DFT results

crystal  space group  functional  highest Gamma-point phonon wavenumber of the calculated cell [cm-1]
GeO  P213  PET-OMat-S (machine-learned potential)  421.8